{"formula": "tetragonal MgO4S", "sg": "I-42m, #121", "xc": "HSE06", "formation energy [eV/atom]": -1.93, "experimental value": "MgO4S (phase not stated): formation enthalpy -1310 kJ/mol (298 K)"}
{"formula": "CoMnS2", "sg": "P-3m1", "xc": "r²SCAN", "formation energy [eV/atom]": -0.71}
{"formula": "monoclinic Li3O6TiV2", "sg": "C2/m, #12", "xc": "r²SCAN+U", "formation energy [eV/atom]": -2.62}
{"formula": "tetragonal BiGdO8P2", "sg": "I-4m2, #119", "xc": "r²SCAN", "formation energy [eV/atom]": -2.65}